Q: What does r2SCAN give for the (10-11) surface plane of YZr2 (P6/mmm) (remark: on (10−11), next to Y and Zr)?
A: The energy of CH4's fragments side by side in r2SCAN is -1.49 eV.

Q: What does PBEsol give for Ba3In2N4 (C2/c) (compare: mixture)?
A: The volume in PBEsol is 19.57 Å³ per atom and the formation energy in PBEsol is -0.371 eV per atom.

Task: estimate the r2SCAN result for WAs2O7 (P2_1/c).
Answer: bulk modulus 104 GPa

Task: estimate the r2SCAN result for interstitial H in W2MoGeSi5 (I4mm).
Answer: change of the cell's net moment with one H atom added 0.00 μB

Task: estimate the r2SCAN result for Y3Mn2Co4 (I4_1/amd).
Answer: shear modulus 28 GPa and Young's modulus 78 GPa

Task: estimate the RPBE result for the (11-3) surface plane of Y15Ga3TeS11 (P1) (remark: on the first side of (11−3), N next to Y, H to Ga and Y).
Answer: barrier to splitting gaseous NH3 in RPBE 0.16 eV, barrier to splitting adsorbed NH3 in RPBE 0.90 eV, transition-state energy for splitting NH3 in RPBE 0.16 eV and energy of NH3's fragments side by side in RPBE -0.75 eV

Q: What does r2SCAN give for the (010) surface plane of SrScTi3SiN3 (Cmcm)?
A: The work function is 2.54 eV.

Task: estimate the r²SCAN+D4 result for Ta2Nb11Te26 (C2/c).
Answer: energy of formation -0.51 eV per atom

Q: What does r2SCAN give for Co5Ni7 (Cmmm)?
A: The net moment is 1.19 μB per atom.

Q: What does PBEsol give for the (213) surface plane of KHf2N3 (I4/mmm)?
A: The surface energy is 1.56 J/m².

Q: What does r²SCAN+U+rVV10 give for the (010) surface plane of Cu(NO3)2 (copper(II) nitrate) (Pbca)?
A: The ionization potential is 8.35 eV.

Task: estimate the r2SCAN result for KLa3S2F6 (P4mm).
Answer: density 4.78 g/cm³, energy above competing phases 48 meV/atom and cohesive energy 5.68 eV/atom

Q: What does r2SCAN give for AlSi3C3N (Pmn2_1)?
A: The net moment is 0.00 μB per atom.

Task: estimate the PBEsol result for the (0001) surface plane of Co2GaGe2 (P-3m1) (without spin polarization).
Answer: surface energy 1.28 J/m²

Task: estimate the HSEsol result for Cs16Ag7Bi8InBr48 (R3).
Answer: computed band gap 2.26 eV

Q: What does r²SCAN+rVV10 give for hexagonal YGaO3 (P6_3cm)?
A: The shear modulus is 80 GPa and the Young's modulus is 210 GPa.

Q: What does r2SCAN give for the (110) surface plane of Gd3Si6N11 (P4bm)?
A: The surface energy is 2.37 J/m².

Q: What does r2SCAN give for orthorhombic perovskite NdRuO3 (remark: 4f moments left out)?
A: The largest atomic moment is 0.57 μB, the magnetisation is 0.00 T and the lead of parallel spins over the best other order is -8 meV per magnetic atom.

Q: What does HSE06 give for RbZn3RhSe5 (R3m)?
A: The energy of formation is -0.87 eV per atom.

Q: What does r2SCAN give for Pd15Se2 (P-4m2) (remark: the magnetic order is undecided)?
A: The largest atomic moment is 0.44 μB, the magnetisation is 0.15 T, the size of the spin polarisation at Fermi level is 45 % and the lead of parallel spins over the best other order is 0.0 meV per magnetic atom.

Q: What does r2SCAN give for hydrogen in an interstitial position (H_{i}) in Lu2PtGe6 (Cmce)?
A: The binding energy of one added H atom is -0.47 eV, the volume that one added H atom takes up is 3.7 Å³ and the change of the cell's net moment with one H atom added is 0.00 μB.

Q: What does r2SCAN give for Sc3O4F (C2/m)?
A: The net moment is 0.00 μB per atom.

Q: What does r²SCAN+D4 give for Ho2YbN2 (P-3m1)?
A: The energy of formation is -1.55 eV per atom.

Task: estimate the r2SCAN result for LuHf2ZrN5 (Cmcm).
Answer: bulk modulus 221 GPa